{"formula": "orthorhombic Co₄Ni₅Pt", "sg": "Amm2", "xc": "PET-OMat-S (machine-learned potential)", "isotropic aggregate V_S [km s⁻¹]": 2.990, "elastic Debye temperature θ_D [K]": 441.7}
{"formula": "trigonal AlGaSi₂O₆", "sg": "P31m", "xc": "MACE-MPA-0 (machine-learned potential)", "isotropic aggregate V_S [km s⁻¹]": 4.523, "elastic Debye temperature θ_D [K]": 662.9}
{"formula": "triclinic Hf₄Pt₄ZnCd₃", "sg": "P1̄", "xc": "PET-OMat-S (machine-learned potential)", "isotropic aggregate V_S [km s⁻¹]": 1.849, "elastic Debye temperature θ_D [K]": 233.4}
{"formula": "monoclinic Li₂AlPt₃Pd₆", "sg": "C2/m", "xc": "PET-OMAD-S (machine-learned potential)", "isotropic aggregate V_S [km s⁻¹]": 2.328, "elastic Debye temperature θ_D [K]": 322.2}
{"formula": "orthorhombic Ba₄Pd₈As₄Bi₃Sb", "sg": "Amm2", "xc": "PET-OMat-S (machine-learned potential)", "isotropic aggregate V_S [km s⁻¹]": 1.878, "elastic Debye temperature θ_D [K]": 215.4}
{"formula": "orthorhombic In₃GaSb₄", "sg": "Amm2", "xc": "PET-MAD-S 1.6 (machine-learned potential)", "isotropic aggregate V_S [km s⁻¹]": 1.663, "elastic Debye temperature θ_D [K]": 169.5}
{"formula": "orthorhombic La₂Cu₄AsP₂", "sg": "C222₁", "xc": "PET-OMat-S (machine-learned potential)", "isotropic aggregate V_S [km s⁻¹]": 2.229, "elastic Debye temperature θ_D [K]": 282.3}
{"formula": "monoclinic HfTi₃P₅", "sg": "Cm", "xc": "PET-MAD-S 1.6 (machine-learned potential)", "isotropic aggregate V_S [km s⁻¹]": 3.986, "elastic Debye temperature θ_D [K]": 506.1}
{"formula": "tetragonal RhCo₈", "sg": "I4/mmm", "xc": "DFT-r2SCAN", "isotropic aggregate V_S [km s⁻¹]": 3.316, "elastic Debye temperature θ_D [K]": 491.0}
{"formula": "Ti3NbAl8", "sg": "Cm", "xc": "MACE-MPA-0 (machine-learned potential)", "isotropic aggregate V_S [km s⁻¹]": 4.437, "elastic Debye temperature θ_D [K]": 584.1}
{"formula": "trigonal RaSr₂Cd₆As₆", "sg": "P3̄1m", "xc": "PET-MAD-S 1.6 (machine-learned potential)", "isotropic aggregate V_S [km s⁻¹]": 2.017, "elastic Debye temperature θ_D [K]": 222.7}
{"formula": "orthorhombic Ca₂MgSe₃", "sg": "Immm", "xc": "DFT-PBEsol", "isotropic aggregate V_S [km s⁻¹]": 2.967, "elastic Debye temperature θ_D [K]": 341.2}
{"formula": "orthorhombic Sc₃Mn₂IrSnGe₂", "sg": "Amm2", "xc": "PET-OMat-S (machine-learned potential)", "isotropic aggregate V_S [km s⁻¹]": 2.577, "elastic Debye temperature θ_D [K]": 327.4}
{"formula": "rhombohedral B₅PAs₃Sb", "sg": "R3m", "xc": "DFT-PBEsol", "isotropic aggregate V_S [km s⁻¹]": 4.844, "elastic Debye temperature θ_D [K]": 658.1}
{"formula": "orthorhombic In₃GaP₂Sb₂", "sg": "Amm2", "xc": "GAM", "isotropic aggregate V_S [km s⁻¹]": 2.329, "elastic Debye temperature θ_D [K]": 246.2}
{"formula": "GaAlNAs", "sg": "P2221", "xc": "DFT-PBEsol", "isotropic aggregate V_S [km s⁻¹]": 3.072, "elastic Debye temperature θ_D [K]": 406.2}
{"formula": "tetragonal MnRu₅Ga₄", "sg": "P4/mmm", "xc": "DFT-PBEsol", "isotropic aggregate V_S [km s⁻¹]": 3.244, "elastic Debye temperature θ_D [K]": 456.0}
{"formula": "Cd3HgSeS3", "sg": "Amm2", "xc": "DFT-PBEsol", "isotropic aggregate V_S [km s⁻¹]": 1.691, "elastic Debye temperature θ_D [K]": 192.0}
{"formula": "monoclinic Zr₃NbFe₄P₄", "sg": "Pm", "xc": "MACE-MPA-0 (machine-learned potential)", "isotropic aggregate V_S [km s⁻¹]": 3.805, "elastic Debye temperature θ_D [K]": 528.8}
{"formula": "orthorhombic BiSb₅Te₈", "sg": "Immm", "xc": "MACE-MPA-0 (machine-learned potential)", "isotropic aggregate V_S [km s⁻¹]": 1.631, "elastic Debye temperature θ_D [K]": 166.0}
{"formula": "orthorhombic YScAl₂O₆", "sg": "Pmn2₁", "xc": "SevenNet-0 (machine-learned potential)", "isotropic aggregate V_S [km s⁻¹]": 4.691, "elastic Debye temperature θ_D [K]": 721.0}
{"formula": "Cr7NiMo8B8", "sg": "Cm", "xc": "PET-OMat-S (machine-learned potential)", "isotropic aggregate V_S [km s⁻¹]": 4.246, "elastic Debye temperature θ_D [K]": 635.8}
{"formula": "tetragonal Ru₂Co₄NiPtAl₈", "sg": "I4/mmm", "xc": "PET-OMat-S (machine-learned potential)", "isotropic aggregate V_S [km s⁻¹]": 3.619, "elastic Debye temperature θ_D [K]": 514.9}
{"formula": "orthorhombic Sr₂Ca₂SiGe", "sg": "Imma", "xc": "SevenNet-l3i5 (machine-learned potential)", "isotropic aggregate V_S [km s⁻¹]": 2.159, "elastic Debye temperature θ_D [K]": 226.5}